Simulation summary

compound	symmetry	system	theory	remark	substitution energy [eV]
rhombohedral CdHgSTe	No. 160	phosphorus incorporated on the sulfur sublattice (P_{S}), substituted fraction x = 1/7	DFT (PBEsol)	doubtful	1.22
tetragonal C2TaV	No. 141	tungsten incorporated on the tantalum sublattice (W_{Ta}), substituted fraction x = 1/8	DFT (PBEsol)	-	1.31
hexagonal AgAuBa2Bi2	No. 187	magnesium incorporated on the gold sublattice (Mg_{Au}), substituted fraction x = 1/4	PET-OMat-S+D3(BJ) (machine-learned potential)	-	0.32
tetragonal BKN2Na2	No. 139	zinc incorporated on the sodium sublattice (Zn_{Na}), substituted fraction x = 1/10	r2SCAN meta-GGA	-	2.07
trigonal Al3AsIn3P5	No. 156	lead incorporated on the indium sublattice (Pb_{In}) (site 3 of 3), substituted fraction x = 1/12	MACE-MPA-0 (machine-learned potential)	-	1.07
monoclinic H2O4SiZn	No. 6	aluminum incorporated on the silicon sublattice (Al_{Si}), substituted fraction x = 1/4	PET-OMat-S (machine-learned potential)	-	0.05
cubic S3SeZn4	No. 215	magnesium incorporated on the zinc sublattice (Mg_{Zn}), substituted fraction x = 1/16	DFT (PBEsol)	-	-1.09
rhombohedral C2HfZr	No. 166	fluorine incorporated on the carbon sublattice (F_{C}), substituted fraction x = 1/14	DFT (PBE)	doubtful: it includes the strain energy of another functional's geometry	-2.99
GaAlP2	R3m	Sn substituting for P (next to 3 Al and 1 Ga), under +4.5% of biaxial strain in the (0001) plane ({111} on the underlying cubic axes), 1 in 14	PW91	doubtful: it includes the strain energy of another functional's geometry	2.61
tetragonal Al4Sr	No. 139	barium incorporated on the strontium sublattice (Ba_{Sr}), substituted fraction x = 1/5	WC	doubtful: it includes the strain energy of another functional's geometry	-0.11
orthorhombic MoSi8W3	No. 47	aluminum incorporated on the silicon sublattice (Al_{Si}) (next to 5 Si and 5 W), substituted fraction x = 1/16	rev-vdW-DF2	doubtful: it includes the strain energy of another functional's geometry	0.05
AsB₂GaSb₂	P3m1, No. 156	zinc atom occupying a boron lattice site (next to 3 As and 1 Sb), substitution level 1/8	r2SCAN meta-GGA	-	-2.03
trigonal Cd4Mg2S3Se3	No. 164	iodine incorporated on the sulfur sublattice (I_{S}) (next to 6 Mg), substituted fraction x = 1/9	MACE-MPA-0 (machine-learned potential)	-	1.00
trigonal Te	No. 152	substitutional arsenic dopant (As_{Te}), substituted fraction x = 1/27	DFT (PBEsol)	doubtful: it includes the strain energy of another functional's geometry	0.31
InAlO3	R32	Ge substituting for In, 1 in 8	PBE+D3(BJ)	doubtful: it includes the strain energy of another functional's geometry	1.43
Y2Sc3GaN6	P3m1	Sr substituting for Y (site 2 of 2), 1 in 8	DFT (PBEsol)	-	3.95